Calculations on the (010) surface of Ca6AgGa5 [Cmmm] (15.3 Å film) with r²SCAN (remark: doubtful) yield an average DOS within approximately ±0.2 eV of the Fermi level of 0.468 states/eV per atom.
With GGA-PBEsol, we obtain for a (100) slab of ScNbSi [P4/nmm] (5.8 Å thin film) (remark: doubtful) an average DOS within approximately ±0.2 eV of the Fermi level of 1.233 states/eV per atom.
With HSE06, we obtain for the (101) surface of RuAl8 [I4/mmm] (14.2 Å film) an average DOS within approximately ±0.2 eV of the Fermi level of 0.336 states/eV per atom.
With r²SCAN, we obtain for a (10$\bar{1}$0) slab of MgYNi$_2$Si$_2$ [P$\bar{3}$m1] (17.4 Å thin film) an average DOS within approximately ±0.2 eV of the Fermi level of 0.529 states/eV per atom.
With r²SCAN, we obtain for the (10-10) surface of GdCuCd [P-62m] (19.2 Å film) an average DOS within approximately ±0.2 eV of the Fermi level of 0.743 states/eV per atom, a spin polarisation in the vicinity of the Fermi level of 27.53 % and a maximum spin magnetic moment on a single atom of 7.436 μB.
Calculations on Fe$_5$Sn [C2/m] with GGA-PBEsol yield an average DOS within approximately ±0.2 eV of the Fermi level of 0.702 states/eV per atom, a spin polarisation in the vicinity of the Fermi level of -16.42 %, a shear modulus (VRH average) of 75.44 GPa, a Hill-averaged Young's modulus of 197.6 GPa, a maximum spin magnetic moment on a single atom of 2.439 μB and a ν$_H$ of 0.310.
With optB88-vdW, we obtain for an ultrathin sheet of Ta$_2$CSeTe [P3m1] (number of layers: 1) an average DOS within approximately ±0.2 eV of the Fermi level of 0.197 states/eV per atom.
Calculations on the (001) surface of Pd6Au5In [Immm] (12.5 Å film) with GGA-PBEsol yield an average DOS within approximately ±0.2 eV of the Fermi level of 0.498 states/eV per atom.
Calculations on rhombohedral Ni$_3$Se$_2$ with HSE06 yield an average DOS within approximately ±0.2 eV of the Fermi level of 0.329 states/eV per atom.
Calculations on a (110) slab of Hf$_4$NO [P2$_1$/c] (9.3 Å thin film) with LDA yield an average DOS within approximately ±0.2 eV of the Fermi level of 0.767 states/eV per atom.
Calculations on the (001) surface of Sc3Zn4Al2 [C2/m] (7.3 Å film) with HSE03 yield an average DOS within approximately ±0.2 eV of the Fermi level of 0.520 states/eV per atom.
Calculations on YScIr [P$\bar{6}$2m] with HSE06 yield an average DOS within approximately ±0.2 eV of the Fermi level of 1.017 states/eV per atom.
Calculations on a (100) slab of BaRuIrGe$_2$ [I$\bar{4}$m2] (4.3 Å thin film) with GGA-PBEsol (remark: doubtful) yield an average DOS within approximately ±0.2 eV of the Fermi level of 1.062 states/eV per atom.
Calculations on a (010) thin film of Y$_2$ScRh$_3$ (t$_{film}$ ≈ 14 Å, surface ∥ parent {110}_cubic) with BEEF-vdW (remark: doubtful) yield an average DOS within approximately ±0.2 eV of the Fermi level of 0.611 states/eV per atom.
With HSE06, we obtain for IrPt$_2$ [P$\bar{3}$m1] an average DOS within approximately ±0.2 eV of the Fermi level of 1.090 states/eV per atom and a Fermi-surface average of v$_F$ of 4.838 10⁵ m/s.
Calculations on a (110) slab of Zr$_4$Zn$_3$Al [P4/mmm] (10.8 Å thin film) with HSE06 yield an average DOS within approximately ±0.2 eV of the Fermi level of 0.732 states/eV per atom.
With OFR2, we obtain for MgLaAgSi2 [I-4m2] an average DOS within approximately ±0.2 eV of the Fermi level of 0.466 states/eV per atom.
With HSE06, we obtain for a (11$\bar{2}$0) slab of Sc$_2$SbS [R$\bar{3}$m] (9.5 Å thin film) an average DOS within approximately ±0.2 eV of the Fermi level of 0.364 states/eV per atom.
With r2SCAN-L, we obtain for a (001) slab of ScMn$_4$P$_2$ [P4$_2$/mnm] (9.1 Å thin film) (remark: doubtful) an average DOS within approximately ±0.2 eV of the Fermi level of 0.848 states/eV per atom.
Calculations on an ultrathin sheet of Hf$_2$Ti$_2$VSe$_{10}$ [C2/m] (number of layers: 1) with rVV10 yield an average DOS within approximately ±0.2 eV of the Fermi level of 0.368 states/eV per atom, a spin polarisation in the vicinity of the Fermi level of 71.31 % and a maximum spin magnetic moment on a single atom of 1.204 μB.
With r2SCAN+D3(BJ), we obtain for the (010) surface of La2Cu2O5 [Pbam] (15.6 Å film) an average DOS within approximately ±0.2 eV of the Fermi level of 0.299 states/eV per atom.
Calculations on the (11-20) surface of V2Ru3Ge2 [R3m] (6.2 Å film) with r²SCAN yield an average DOS within approximately ±0.2 eV of the Fermi level of 0.687 states/eV per atom.
With r²SCAN, we obtain for a (10$\bar{1}$1) slab of CaY$_3$ [P6$_3$/mmc] (8.5 Å thin film) an average DOS within approximately ±0.2 eV of the Fermi level of 2.090 states/eV per atom.
Calculations on the (010) surface of SrMgAu [Pnma] (4.5 Å film) with HSE06 yield an average DOS within approximately ±0.2 eV of the Fermi level of 0.427 states/eV per atom.
With rev-vdW-DF2, we obtain for a (11$\bar{2}$0) slab of SrZn$_2$In [R3m] (8.8 Å thin film) (remark: doubtful) an average DOS within approximately ±0.2 eV of the Fermi level of 0.606 states/eV per atom.
With r2SCAN+rVV10, we obtain for Y$_3$Al [Pm$\bar{3}$m] an average DOS within approximately ±0.2 eV of the Fermi level of 1.171 states/eV per atom and a Fermi-surface average of v$_F$ of 3.154 10⁵ m/s.
Calculations on a (10$\bar{1}$1) slab of IrCo [P$\bar{3}$m1] (6.6 Å thin film) with HSE06 yield an average DOS within approximately ±0.2 eV of the Fermi level of 0.480 states/eV per atom, a spin polarisation in the vicinity of the Fermi level of 0.50 % and a maximum spin magnetic moment on a single atom of 2.245 μB.
Calculations on Sc$_4$Zn [I4/mmm] with rev-vdW-DF2 yield an average DOS within approximately ±0.2 eV of the Fermi level of 1.498 states/eV per atom.
Calculations on the (111) surface of Rh6Al2B [Fm-3m] (13.5 Å film) with r²SCAN yield an average DOS within approximately ±0.2 eV of the Fermi level of 0.692 states/eV per atom.
With HISS, we obtain for the (110) surface of BaAg3Sb2 [C2/m] (8.8 Å film) an average DOS within approximately ±0.2 eV of the Fermi level of 0.129 states/eV per atom.
Calculations on BaAuGe2 [Cmcm] with GGA-PBEsol yield an average DOS within approximately ±0.2 eV of the Fermi level of 0.402 states/eV per atom.
With HSE06, we obtain for a (110) slab of Ti$_4$WCo$_3$ [P4/mmm] (10.7 Å thin film) an average DOS within approximately ±0.2 eV of the Fermi level of 0.490 states/eV per atom.